{"formula": "BaLaPd2", "sg": "P21/m", "xc": "DFT-r2SCAN", "interband ε2 (3 eV)": 12, "interband ε2 (5 eV)": 5.6}
{"formula": "BaPd2InSi", "sg": "P4/nmm", "xc": "DFT-r2SCAN", "electrons per atom (filled shells, In 5p)": 2.1, "band centre from the Fermi level (filled shells, In 5p) [eV]": -2.86, "electrons per atom (filled shells, Si 3p)": 3.0, "band centre from the Fermi level (filled shells, Si 3p) [eV]": -3.07}
{"formula": "Sc3Zn9Ga2", "sg": "Immm", "xc": "DFT-r2SCAN", "mean Bader basin volume (Sc) [Å³]": 12.2, "mean Bader basin volume (Zn) [Å³]": 17.2, "mean Bader basin volume (Ga) [Å³]": 17.9}
{"formula": "SrFe2(SeO3)4", "sg": "P2/m", "xc": "DFT-HSE06", "calculated band gap [eV]": 3.48}
{"formula": "Y2Mo3Ge4", "sg": "P21/c", "xc": "DFT-r2SCAN", "resistivity times mean free path along worst axis [×10⁻¹⁶ Ω m²]": 66.5}
{"formula": "ScAgGa2", "sg": "P4/mmm", "xc": "DFT-r2SCAN", "interband ε2 (3 eV)": 12, "interband ε2 (5 eV)": 7.9}
{"formula": "C8H7NS", "sg": "P21", "xc": "r²SCAN+rVV10", "calculated least direct gap [eV]": 3.78}
{"formula": "Ba2RhAuGe", "sg": "P4/nmm", "xc": "DFT-r2SCAN", "colour CIELAB (L*)": 71, "colour CIELAB (a*)": 4, "colour CIELAB (b*)": 5, "colour CIELAB (C*)": 7}
{"formula": "TlCd2F5", "sg": "Cmcm", "xc": "DFT-r2SCAN", "volume [Å³/atom]": 17.4}
{"formula": "Sr2Ga3", "sg": "Cmcm", "xc": "DFT-r2SCAN", "shear modulus [GPa]": 27.7, "Young's modulus [GPa]": 67.3, "Poisson ratio": 0.22, "density [g/cm³]": 4.58, "hydrostatic bulk modulus [GPa]": 39.1, "universal anisotropy index": 0.15}
{"formula": "LiYS2", "sg": "R-3m", "xc": "DFT-r2SCAN", "elastic constant (C11) [GPa]": 120, "elastic constant (C12) [GPa]": 32.7, "elastic constant (C13) [GPa]": 22.2, "elastic constant (C33) [GPa]": 78.2, "elastic constant (C44) [GPa]": 21.3, "elastic constant (C14) [GPa]": -6.4}
{"formula": "C36H36Fe2O2S2Sn", "sg": "P1", "xc": "r²SCAN+rVV10", "electron mass (at 13° from b) [m_e]": 7.1, "electron mass (at 16° from a) [m_e]": 20}
{"formula": "Li2UTe3", "sg": "C2/m", "xc": "DFT-HSE06", "calculated least direct gap [eV]": 1.62}
{"formula": "Hf2RhGe2", "sg": "P4/mbm", "xc": "DFT-r2SCAN", "states at Fermi level with spin-orbit coupling [per eV per atom]": 0.41}
{"formula": "RuRhPt", "sg": "I4mm", "case": "99Ru Mössbauer spectrum", "xc": "DFT-r2SCAN", "isomer shift against Ru metal (Ru) [mm/s]": -0.11, "quadrupole coupling (Ru) [mm/s]": -0.11, "field gradient Vzz (Ru) [×10²¹ V/m²]": -1.37, "field gradient's asymmetry (Ru)": 0.00}
{"formula": "LaFeO3", "sg": "Imma", "xc": "r²SCAN+U", "calculated band gap [eV]": 2.70}